rearranged form of amorphous SiO2 with F, one impact of a neutral 25 eV Ar atom, incident along the normal, on a line that passes 0.81 Å from F at the top and 1.47 Å from Si 1.3 Å below the top, slab at 0 K, depths below the host's highest atom, negative above it by r²SCAN molecular dynamics (remark: one trajectory, not a mean; a learned potential made the glass) => depth z of the projectile 37.2 fs into the simulation -0.12 Å, depth z of the projectile 47.2 fs into the simulation 0.39 Å, depth z of the projectile 98.4 fs into the simulation 2.85 Å, depth z of the projectile 235.2 fs into the simulation 3.19 Å, depth z of the projectile 352 fs into the simulation 1.00 Å, depth z of the projectile 522.2 fs into the simulation -1.98 Å
amorphous In-Ga-Zn oxide (In:Ga:Zn = 2:2:1), In atom (bonded to 6 O; 3.89 Å from the defect) at interstitial H (charge -1; as a hydroxyl; nearest metals Zn at 2.5 Å, Ga at 2.5 Å, In at 2.7 Å, Ga at 2.8 Å and Ga at 2.8 Å) by r²SCAN (remark: not checked against measurements; a learned potential made the glass; metals trap two of the electrons, and in HSE06 such forms are almost never as stable as charge +1; without the cell's charged background, about 0.2 eV higher per unit of positive charge; with the core hole its sign may differ) => In 1s binding energy shift in the initial-state approximation, relative to the In mean in the pristine film -0.42 eV, initial-state contribution to the In 1s binding energy shift, referenced to the same atom with no defect present 0.01 eV
thermal ALD of Al3Ta on Al-terminated Al3Ta(110) using Ta(CH3O)5 followed by AlH3(N(CH3)3), doses: 10 Pa for 2 s then 100 Pa for 10 s, with 5 s purges by a mean-field microkinetic model on RPBE//rev-vdW-DF2 (worse than guessing on published processes) (remark: this model missed its lab check; the model has no sink for the precursor's carbon, so any that stays limits growth; some by-products' volatility is assumed; saturation is unsure, as dense layers rebuild the surface; no growth of Al3Ta, with solid Al2O3 favoured; that may be false, as this functional puts deposition too far uphill; the co-reactant alone keeps depositing its own metal; not yet steady) => net number of Al atoms deposited per unit area per cycle at 100 °C 0.50 atoms/nm², net number of Ta atoms deposited per unit area per cycle at 100 °C 0.00 atoms/nm²
a-In–Ga–Zn–O with cation ratio In:Ga:Zn = 2:1:3, O atom (bonded to 1 In, 1 Ga and 2 Zn; 3.04 Å from the defect) at an O vacancy (charge 0; the missing O was bonded to 1 In, 2 Ga and 1 Zn; nearest metals Ga at 1.5 Å, In at 1.9 Å, Zn at 2.0 Å, Ga at 2.4 Å and In at 3.2 Å) by LAK on r²SCAN geometries (remark: such values missed their lab check; a learned potential made the glass) => NQCC C_Q for ¹⁷O -1.39 MHz
amorphous In-Ga-Zn oxide (In:Ga:Zn = 2:3:1), O atom (bonded to 1 In and 2 Ga; 3.20 Å from the defect) at an O vacancy holding one H (charge +1; as H on metal; the missing O was bonded to 2 In and 1 Ga; nearest metals Ga at 1.7 Å, In at 2.1 Å, In at 3.3 Å, In at 3.5 Å and Ga at 3.6 Å) by LAK on r²SCAN geometries (remark: such values missed their lab check; a learned potential made the glass) => NQCC C_Q for ¹⁷O 5.96 MHz
vacuum-separated HfO2 (100) slab containing 6 cation planes and constructed from the non-centrosymmetric orthorhombic structure (space group Pca2_1), c as the polar axis, unpassivated by r²SCAN+rVV10 (remark: not checked against measurements) => γ_surf (mean of both faces) 1.99 J m⁻², excess energy over the monoclinic bulk crystal (space group P21/c) 566.9 meV per cation, bulk energy of the parent phase with respect to monoclinic P21/c bulk 44.8 meV per cation, absolute difference in E_vac between the top and bottom surfaces 0.00 eV
gaseous CH2C≡CH, name: propargyl radical by ωB97X-D3(BJ) => net Hirshfeld charge on the CH2 fragment 0.07 e, net Hirshfeld charge on the carbon atom carrying no hydrogen atoms -0.08 e, net Hirshfeld charge on the CH fragment 0.01 e, CH2 group Hirshfeld spin population 0.62, net Hirshfeld spin on the carbon centre with no bonded hydrogen neighbours -0.02, CH group Hirshfeld spin population 0.40
transfer of one N(CH3)2 ligand from adsorbed Al(N(CH3)2)2 to the Al/Co-terminated CoAl(110) surface to leave adsorbed Al(N(CH3)2) by rev-vdW-DF2 (remark: this method puts whole depositions too far uphill) => ΔEr (each adsorbed species calculated separately) 0.07 eV
4H-carborundum, Vac_Si–O_i center, 4H crystal, hexagonal (h) silicon lattice site, Q = +1, electron spin 1/2, roughly Cs defect geometry by DD-PBE0 on HSE06 geometries (remark: a lower, rearranged state exists) => total spin population on the C atoms 0.89 electrons, total spin population on the O atoms 0.04 electrons, total spin population on the Si atoms 0.07 electrons
bare (0001)-oriented Ru, band of the skeletal bend at N bonded to two C and two Ru (mixed with the antisymmetric Ru-N stretch of N bonded to two C and two Ru; skeletal bend at Ru bonded to N and 9 Ru; the 2nd highest in wavenumber of 3 such; one mode per cell) at the reacting site before the step NMe2* + H* → HNMe2 (earlier: HNMe2 dissociates at a bond to H), A_cell = 1.0 nm² by rev-vdW-DF2 (remark: not checked against measurements) => IIR per cell (E ⊥ surface) 0.0 km/mol
1T-hafnium disulphide (space group P-3m1), As_i defect, chemical potentials referenced to the elemental phases by HSE (remark: a lower state may be missing; the guest may have taken a host atom's site; not converged with the cell's size; not checked against measurements) => formation energy (EF = Eg/2) 1.44 eV, equilibrium charge state for a mid-gap Fermi level 3 e, formation energy at the VBM for charge state +3 -1.31 eV
reduced-density amorphous InGaZnO4 (ρ = 5.24 g cm⁻³), Zn atom (bonded to 4 O at 1.88 to 2.06 Å), defect-free quenched configuration #5 by r²SCAN with semicore states (remark: such values missed their lab check; a learned potential made the glass) => C_Q (e²qQ/h) of ⁶⁷Zn 25.9 MHz
bare Si(100), with buckled dimers (p(2×2)), surface Si atom (bonded to 3 Si, and to Si of the adsorbate; 0.3 Å below the adsorbate-free surface's top heavy atom; one of 2 alike) beside reacted Si2H6 (split into 2 × SiH3 (on Si)), coverage 0.85 per nm² by r²SCAN ΔSCF on r²SCAN+rVV10 geometries (remark: its lab check passed, but had no case like this; other products may be lower) => Si 2p3/2 XPS binding energy referred to the vacuum level of the surface before adsorption and calibrated to a single measured peak 104.17 eV, ΔBE(Si 2p3/2) vs. the substrate peak -0.08 eV, initial-state contribution to the Si 2p3/2 core-level shift relative to the substrate peak -0.19 eV, Si 2p3/2 core-level shift from the substrate line (final-state part only) 0.11 eV
F at the Σ3 (112)[1-10] symmetric tilt grain boundary in fcc Ir, one solute atom per 0.72 nm² by r²SCAN (remark: not checked against measurements) => FS segregation energy with the solute staying at the site exposed by cleavage, substitutional site in bulk Ir as zero (negative = bound) -3.22 eV
nitrogen incorporated in place of oxygen in an amorphous In-Ga-O network (In-to-Ga ratio of 1 to 1) by HSE (remark: a learned potential made the glass; not checked against measurements, and a related check on crystals missed) => standard deviation across sites of the reaction energy ΔE for V_O (q = 0) + ½N2 → filled vacancy (q = -1) at EF = E_CBM 0.55 eV, standard deviation across sites of the reaction energy ΔE for V_O (q = +2) + ½N2 → filled vacancy (q = -1) at EF = E_CBM 0.98 eV
reaction MoO(acac)2(OH)* → MoO(acac)2* + OH* on Mo(321), acac: acetylacetonate by optB88-vdW//rev-vdW-DF2 (remark: the same calculation in rev-vdW-DF2 missed its lab check) => ETS − EIS, with the adsorbed reactant as initial state 0.14 eV
regular Si-O bond near the interface of nitrided SiO2 on 4H-SiC(11-20), 0.7 Å into the amorphous SiO2 from interface 1, total charge 0, reaction: Si-O + H2 → Si-H + H-O by HSE06 + transition-state theory with a kT/h prefactor (remark: one path at one site in one model; not checked against measurements) => log10 of the forward rate constant (s⁻¹) from the ZPE-corrected barrier at 125 °C -17.9, log10 of the forward rate constant (s⁻¹) from the ZPE-corrected barrier at 400 °C -5.1, log10 of the ZPE-corrected reverse rate constant in s⁻¹ at 125 °C 7.1, log10 of the ZPE-corrected reverse rate constant in s⁻¹ at 400 °C 9.7
gas-phase ion-pair formation e⁻ + SiH3Et → SiH2Et⁺ + H⁻ + e⁻ by r²SCAN-D4//ωB97X-D3(BJ) (remark: not checked against measurements) => 0 K thermochemical limit for the reaction 10.23 eV
gaseous TiMeF3⁺, doublet, cation of: trifluoro(methyl)titanium by ωB97X-D3(BJ) => Hirshfeld atomic charge of Ti 0.97 e, methyl ligand Hirshfeld charge q(Me) 0.43 e, Hirshfeld charge per F atom -0.13 e, Hirshfeld spin population ρ_spin(Ti) 0.27, methyl Hirshfeld spin population 0.74, Hirshfeld spin on each F 0.00
Sc2MgGa2 (space group P4/mbm), r2SCAN structure by HSE06 + Boltzmann transport with a constant relaxation time (remark: the same calculation in r2SCAN missed its lab check on Hall coefficients for a constant mean free path) => ordinary Hall coefficient for B ∥ a and ωcτ ≪ 1 at 295 K (RH < 0 for electrons) 2.61 ×10⁻¹⁰ m³/C, normal Hall coefficient at 295 K in a weak magnetic field parallel to c (negative for n-type conduction) -1.71 ×10⁻¹⁰ m³/C, 295 K ordinary Hall coeff. (low field, avg. over directions, − for electrons, + for holes) 1.17 ×10⁻¹⁰ m³/C
bare, unpassivated NiSi(010) (space group No. 62, Pnma setting, b shortest), surface Si atom (bonded to 4 Ni and Si, and to C of the adsorbate; 0.2 Å above the adsorbate-free surface's top heavy atom; one of 3 alike) beside intact adsorbed aniline, surface coverage 0.89 nm⁻² by PBEsol ΔSCF on r²SCAN+rVV10 geometries (remark: its lab check passed, but had no case like this; the thin slab distorts; the surface is metastable, as it has a lower form) => BE(Si 2p3/2) relative to the Fermi edge with single-line experimental calibration 99.61 eV, ΔBE(Si 2p3/2) vs. the substrate peak -0.16 eV
a-In–Ga–Zn–O with cation ratio In:Ga:Zn = 5:1:3, Zn atom (bonded to 4 O at 1.96 to 2.13 Å), defect-free quenched configuration #1 by r²SCAN (remark: such values missed their lab check; a learned potential made the glass; the sign means little, as η is near 1) => C_Q (e²qQ/h) of ⁶⁷Zn 15.6 MHz, electric-field-gradient (EFG) asymmetry η 0.91
3C-SiC (F-43m) containing 1.8×10²¹ cm⁻³ of substitutional As_C (3.7% of the C sublattice), periodically repeated neutral dopants, lattice constants fixed at the undoped r2SCAN values, no SOC by TASK on r²SCAN geometries (remark: the same calculation in HSE06 missed its lab check) => Fermi level position above the VBM 2.401 eV, m*_opt (electrons) 0.355 mₑ, unscreened plasma energy ħω_p 2.64 eV
CH3N(C)CH2CO* fragmentation step giving CH3N(C)CH2* + CO* on an Ni(111) slab by rev-vdW-DF2 => dTS(C–C) of the breaking bond 2.28 Å, magnitude of the imaginary vibrational wavenumber at the saddle point, slab kept rigid 373 cm⁻¹, total net Bader charge of the adsorbed species in the TS geometry -0.38 e, ZPE correction to the forward barrier -0.06 eV